When an orthorhombic MgHN(110) slab (space group Ama2) (3.5 Å slab) is calculated with PET-OMat-S+D3(BJ) (machine-learned potential), the surface energy σ is 1.2 J/m².
When the (110) surface of SrAg3Ga2 (space group C2/m) (12.4 Å film) is calculated with GGA-PBEsol, the near-Fermi-level density of states (DOS, window half-width ≈ 0.2 eV) is 0.499 states/eV per atom.
When a neutral vacant phosphorus site (site 3 of 5) in triclinic In₆Al₂P₅As₃ (space group P1) (pure-element reservoirs, 32-atom supercell) is calculated with GGA-PBEsol, the defect formation enthalpy ΔH_f is 2.3 eV.
When cubic Co₈MnAl₃Ga₄ (space group Pm3̄m) is calculated with GGA-PBEsol, the bulk modulus is 201 GPa.
We ran GGA-PBEsol on monoclinic Cs₅F₄Cl (space group C2/m) (remark: without LO-TO splitting) and found that its maximum zone-center phonon frequency (no LO-TO splitting) is 195 1/cm.
When triclinic SnGe₂SiTe₅S₃ (space group P1) is calculated with HSE, the calculated E_gap is 1.2 eV.
When a hexagonal CaCuBi(101̄0) slab (space group P6̄2m) (12.4 Å slab) is calculated with PET-MAD-S 1.6 (machine-learned potential), the surface energy σ is 0.7 J/m².
We ran HISS on the (10-10) surface of YScSe2 (space group P-3m1) (9.9 Å film) and found that its E_vac − E_F is 3.4 eV.
When a tantalum substitutional on hafnium in rhombohedral Hf₂V₃Fe (space group R3̄m) (1 out of 8) is calculated with WC, the near-Fermi-level density of states (DOS, window half-width ≈ 0.4 eV) is 0.947 states/eV per atom.
When a hexagonal KLuO₂(112̄0) slab (space group P6₃/mmc) (8.4 Å slab) is calculated with optPBE-vdW, the calculated E_gap is 1.4 eV.
When an orthorhombic Au₅Ag₆Ga(001) slab (space group Immm) (11.9 Å slab) is calculated with GGA-PBEsol, the near-Fermi-level density of states (DOS, window half-width ≈ 0.2 eV) is 0.352 states/eV per atom.
When a neutral vacant thorium site in monoclinic BaThP₂O₈ (space group C2/c) (pure-element reservoirs, 48-atom supercell) is calculated with r²SCAN, the defect formation enthalpy ΔH_f is 19.9 eV.
We ran r²SCAN on a phosphorus substitutional on sulfur in monoclinic Na₂HSI (space group P2₁/m) (1 out of 8) and found that its cell spin magnetic moment is 1 μB.
When a zinc substitutional on aluminum (next to 5 As and 1 P) in monoclinic GaAl₆P₃As₄ (space group C2/m) (1 out of 18) is calculated with DFT-LDA, the near-Fermi-level density of states (DOS, window half-width ≈ 0.4 eV) is 0.393 states/eV per atom.
We ran r²SCAN on a triclinic CsSnSe₃(100) slab (space group P1̄) (17.7 Å slab) and found that its electron affinity χ is 3.8 eV.
When a tetragonal SrBe₂N₂(100) slab (space group I4/mcm) (8.4 Å slab) is calculated with GGA-PBEsol, the electron affinity χ is 3.0 eV.